compound; symmetry; system; functional; remark; result
fluorinated wurtzite ZnO(10-10), with 11.9 F per nm²; -; "surface O atom (bonded to 3 Zn, and to Xe of the adsorbate; 1.4 Å below the adsorbate-free surface's top heavy atom) beside reacted XeF2 (split into FXe (on O) and F (on Zn)), coverage 0.75 per nm²"; r2SCAN on r2SCAN+rVV10 geometries; "the surface is metastable, as it has a lower form; other products may be lower"; "Bader charge of O (ground state) -1.11 e; Bader charge of O (with the core hole, counting its charge) -0.75 e"
gaseous Al2(C6H14NO)2(Me)4 (C6H14NO has SMILES CC(C)N([O-])C(C)C); -; from the crystal with space group P-1, Z = 1 per primitive cell; rev-vdW-DF2; -; "dipole moment 0.00 D; lowest harmonic wavenumber 8 cm-1; mean Al-O bond length 1.886 Å; mean Al-C bond length 1.971 Å"
wurtzite AlN; P63mc; Os on Al's site, charge 0, spin 1/2, about Cs symmetry, nucleus: Al with 4 N at 1.85 to 1.89 Å, 3.26 Å from the atom with the most spin, mean of 2 alike; DD-PBE0 on HSE06 geometries; -; "quadrupole coupling eQVzz/h of ²⁷Al -2.45 MHz; net spin on the atom (in its Voronoi cell) 0.019 electrons"
non-crystalline In–Ga–Zn oxide with [In]:[Ga]:[Zn] = 2:1:2; -; "In atom (neighbours O at 2.03, 2.07, 2.08 and 2.13 Å; nearest metal In at 3.08 Å; 2.61 Å from the defect) at an O vacancy (charge +2; the missing O was bonded to 1 In and 3 Zn; nearest metals Zn at 1.9 Å, Zn at 2.4 Å, Zn at 2.4 Å, In at 2.6 Å and Zn at 3.1 Å)"; r2SCAN meta-GGA; "such values missed their lab check, which had only other elements; a learned potential made the glass"; "quadrupole coupling C_Q of ¹¹⁵In 398 MHz; field-gradient asymmetry η 0.47"
non-crystalline In–Ga–Zn oxide with [In]:[Ga]:[Zn] = 3:1:2; -; "In atom (bonded to 5 O; 3.99 Å from the defect) at interstitial H (charge +1; as a hydroxyl; nearest metals Zn at 2.3 Å, Zn at 2.5 Å, Zn at 2.8 Å, Ga at 3.1 Å and Zn at 3.1 Å)"; HSE06 on r2SCAN geometries; "such values missed their lab check, which had only other elements; a learned potential made the glass"; quadrupole coupling C_Q of ¹¹⁵In -167 MHz
gaseous Rh(hfac); -; name: (hexafluoroacetylacetonato)rhodium; G0W0@ωB97X-D3(BJ)//ωB97X-D3(BJ); "not checked against measurements; a ground state's spin is unsure"; "binding energy of occupied level 1 (counted from the highest, with levels of like energy grouped) 8.8 eV; binding energy of occupied level 2 (counted from the highest, with levels of like energy grouped) 9.0 eV; binding energy of occupied level 3 (counted from the highest, with levels of like energy grouped) 9.2 eV; binding energy of occupied level 4 (counted from the highest, with levels of like energy grouped) 9.4 eV; binding energy of occupied level 5 (counted from the highest, with levels of like energy grouped) 10.0 eV; binding energy of occupied level 6 (counted from the highest, with levels of like energy grouped) 10.0 eV"
parallel bilayer of GaS with its upper layer shifted 5/12 of the cell's long diagonal from AbbA AbbA stacking; -; at +4% biaxial strain, sites lettered from the bottom, anions in capitals, AbbA BccB is at 1/3; r2SCAN+rVV10; not checked against measurements; "energy relative to AbbA BccB stacking 9.65 meV per unit cell; interlayer spacing between the facing atomic planes 3.192 Å; electrostatic potential step (vacuum above minus below) 2.8 mV"
a 3-atom Pt cluster on hydroxylated monoclinic HfO2(-111), with 2.3 terminal OH and 2.3 bridging OH per nm²; -; unreacted with the surface; DFT (PBEsol); the same calculation in r2SCAN+rVV10 missed its lab check; energy of the heaped or upright form less the flat-lying form -0.12 eV
MgAl2O4 spinel; -; bismuth incorporated on the magnesium sublattice (Bi_Mg); HSE06 hybrid DFT; "spin-orbit coupling matters here, and is left out; the host's gap may be too narrow"; "transition level above valence band (+2/+1) 1.64 eV; transition level below conduction band (+2/+1) 5.55 eV; transition level above valence band (+1/0) 5.77 eV; transition level below conduction band (+1/0) 1.41 eV; transition level above valence band (0/-1) 6.41 eV; transition level below conduction band (0/-1) 0.77 eV"
amorphous SiO2 with surface densities of 2.1 OSi(CH3)3 and 2.1 OH per nm²; -; "O atom (in C7H6O; bonded to C, and to Si of the surface) of reacted benzaldehyde (turned into C8H9O (with CH3 from the slab, on Si)), coverage 0.69 × 10¹⁴ cm⁻²"; HSE06 ΔSCF on r2SCAN+rVV10 geometries; "not checked against measurements; one small patch, and a learned potential made the glass; the surface is metastable, as it has a lower form; other products may be lower"; core-level O 1s binding-energy shift (relative to O bonded to C in gaseous benzaldehyde) -0.64 eV
alpha-Al2O3; -; copper interstitial neighboring calcium incorporated on the aluminum sublattice (Cu_i–Ca_Al), charge 0, atom: Al with 6 O at 1.80 to 2.14 Å and 1 Cu at 2.17 Å, 2.2 Å from the defect; PBEsol ΔSCF on r2SCAN geometries; such values missed their lab check, which had only other elements; core-level Al 2p binding-energy shift (relative to the perfect crystal) -0.22 eV
oxygen vacancy (V_O) in the vicinity of the SiO2/GaN(1-100) interface; -; z = 3.9 Å into a-SiO2 (z = 0 at interface 1), bonding neighbors: 2 Si; HSE06 hybrid DFT; one site in one model; "net spin moment (charge state +2) 0.00 μB; shortest distance across the vacancy, Si-Si (charge state +2) 3.95 Å"
adsorbed HCOO on the ruthenium (0001) surface already bearing 1.9 methylcyclopentadienyl groups per square nanometer; -; lateral cell area: 1.59 nm²; rev-vdW-DF2; this method missed its lab check on clean surfaces; formation energy (against H2O(g), CH4(g) and H2(g)) 0.43 eV
clean (0001) surface of β-Si3N4; -; "surface Si atom (bonded to 3 N, and to C of the adsorbate; 0.2 Å below the adsorbate-free surface's top heavy atom) beside reacted HfCp(NMe2)3 (split into C11H22HfN3 (on N and Si) and H (on N)), coverage 0.67 × 10¹⁴ cm⁻²"; r2SCAN on r2SCAN+rVV10 geometries; "the surface is metastable, as it has a lower form; other products may be lower"; "Bader charge of Si (ground state) 3.00 e; Bader charge of Si (with the core hole, counting its charge) 2.76 e"
gaseous LaH(OiPr)2; -; name: hydridodiisopropoxolanthanum; binary-encounter-Bethe (BEB) theory on G0W0 levels//ωB97X-D3(BJ); not checked against measurements; "electron-impact ionization rate coefficient (Maxwellian electrons, kT = 2 eV) 1.1e-15 m³/s; electron-impact ionization rate coefficient (Maxwellian electrons, kT = 3 eV) 7.6e-15 m³/s; electron-impact ionization rate coefficient (Maxwellian electrons, kT = 5 eV) 4.3e-14 m³/s; electron-impact ionization rate coefficient (Maxwellian electrons, kT = 10 eV) 2.1e-13 m³/s"
Si2N2O; Cmc21; Al on Si's site next to N on O's site, in its lowest form at each charge; HSE06 hybrid DFT; "the pair may not be bound; the supercell may bias an open shell's anisotropy; not checked against measurements"; "transition level above the valence band top at a hydrostatic volume change of -1.5% (-1/-2) 3.515 eV; transition level above the valence band top at a hydrostatic volume change of +1.5% (-1/-2) 3.509 eV; transition level above the valence band top at -2% biaxial strain in the (001) plane (-1/-2) 3.581 eV; transition level above the valence band top at +2% biaxial strain in the (001) plane (-1/-2) 3.482 eV; transition level above the valence band top at -1% strain under uniaxial stress along [100] (-1/-2) 3.562 eV; transition level above the valence band top at +1% strain under uniaxial stress along [100] (-1/-2) 3.455 eV"